Simulation summary

r²SCAN predicts that CuAl2-type iron digermanide has a net magnetic moment of 0.00 μB per atom.

r2SCAN+U predicts that Ti2IrO6 (titanium iridium oxide) [No. 14] has a net magnetic moment of 0.00 μB per atom.